Computed values

According to PET-MAD-S 1.6 (machine-learned potential), ZrTi2Cd2Sn2 (Fmmm) has a Hill shear modulus of 47.38 GPa and a Hill Young's modulus E_H of 121.8 GPa.
At the GFN1-xTB (tight binding) level, InGa4N5 (R3m) shows a Hill shear modulus of 48.00 GPa, a Hill Young's modulus E_H of 123.1 GPa, a C11 of 163.3 GPa, a C12 of 60.55 GPa, a C13 of 54.81 GPa and a C33 of 183.0 GPa.